{"compound": "Ga on Ti's site in amorphous TiSi", "system": "mean over sites", "method": "RPBE on r2SCAN geometries", "remark": "not checked against measurements; a learned potential made the glass", "substitution energy (against bulk Ga and bulk Ti) [eV]": 1.27}
{"compound": "Rh in place of one Al atom 5.4 Å below the Al-terminated Al3Ti(110) surface", "method": "RPBE on rescaled rev-vdW-DF2 geometries", "remark": "the same calculation in rev-vdW-DF2 missed its lab check on pure metals", "substitution energy (Rh taken from solid Rh, Al returned to solid Al) [eV]": -0.33}
{"compound": "single Sc-for-Co substitution 2.1 Å under the mixed Al–Co termination of CoAl(110)", "method": "r2SCAN+rVV10 on rescaled rev-vdW-DF2 geometries", "remark": "the same calculation in rev-vdW-DF2 missed its lab check on pure metals; the slab may have a lower magnetic state; run without spin, though it may be magnetic", "substitution energy (Sc taken from solid Sc, Co returned to ferromagnetic solid Co) [eV]": 1.06, "segregation energy (from the like site 4.1 Å deep, negative if this site is favored) [eV]": -1.37}
{"compound": "K substituting for W in amorphous Ta40W35Si25", "system": "averaged over sites", "method": "RPBE on r2SCAN geometries", "remark": "not checked against measurements; a learned potential made the glass; only 2 sites gave a value", "substitution energy (against bulk K and bulk W) [eV]": 5.81}
{"compound": "substitutional Nb replacing one Si atom in the outermost plane of the Si-terminated C49-TiSi2(021) surface", "system": "a<c<b cell choice", "method": "rev-vdW-DF2", "remark": "this method missed its lab check on pure metals; the real surface would probably be partly covered by its own adatoms; metastable, as the impurity lies lower away from the site", "substitution energy (Nb taken from solid Nb, Si returned to solid Si) [eV]": 1.48, "segregation energy (from the like site 5.4 Å deep, negative if this site is favored) [eV]": 0.21}
{"compound": "Rh in place of one Ti atom 2.2 Å below the TiN(100) surface", "method": "RPBE on rescaled rev-vdW-DF2 geometries", "remark": "the same calculation in rev-vdW-DF2 missed its lab check on pure metals", "substitution energy (Rh taken from solid Rh, Ti returned to solid Ti) [eV]": 5.11, "segregation energy (from the like site 4.2 Å deep, negative if this site is favored) [eV]": -0.37}
{"compound": "one Ir atom filling a single Co vacancy 0.1 Å beneath the Co/Si-terminated (100) facet of CoSi", "method": "BEEF-vdW on rescaled rev-vdW-DF2 geometries", "remark": "the same calculation in rev-vdW-DF2 missed its lab check on pure metals; the clean slab may be magnetic", "substitution energy (Ir taken from solid Ir, Co returned to ferromagnetic solid Co) [eV]": -0.41}
{"compound": "one Sb atom filling a single Si vacancy 5.1 Å beneath the Si/Ti-terminated (0001) facet of Ti5Si3", "method": "r2SCAN+rVV10 on rescaled rev-vdW-DF2 geometries", "remark": "the same calculation in rev-vdW-DF2 missed its lab check on pure metals; the slab may have a lower magnetic state", "substitution energy (Sb taken from gaseous SbH3 minus 3/2 H2, Si returned to solid Si) [eV]": -0.41}
{"compound": "B_Ni in NiAl(100) (Al-terminated, site depth 1.4 Å)", "system": "B displaced from the lattice site after relaxation", "method": "rev-vdW-DF2", "remark": "this method missed its lab check on pure metals; the clean slab may be magnetic", "substitution energy (B taken from gaseous BH3 minus 3/2 H2, Ni returned to ferromagnetic solid Ni) [eV]": 0.05}
{"compound": "La substituting for Ta in amorphous Ta50C25N25", "system": "averaged over sites", "method": "DFT-r2SCAN", "remark": "not checked against measurements; a learned potential made the glass", "substitution energy (against bulk La and bulk Ta) [eV]": 2.39}
{"compound": "Au on Mo's site in amorphous Mo2C", "system": "mean over sites", "method": "DFT-r2SCAN", "remark": "not checked against measurements; a learned potential made the glass", "substitution energy (against bulk Au and bulk Mo) [eV]": 1.30}
{"compound": "single Zn-for-Ti substitution 3.1 Å under the mixed Si–Ti termination of TiSi(210)", "system": "b < c < a setting", "method": "r2SCAN+rVV10 on rescaled rev-vdW-DF2 geometries", "remark": "the same calculation in rev-vdW-DF2 missed its lab check on pure metals", "substitution energy (Zn taken from solid Zn, Ti returned to solid Ti) [eV]": 3.08, "segregation energy (from the like site 5.1 Å deep, negative if this site is favored) [eV]": -0.29}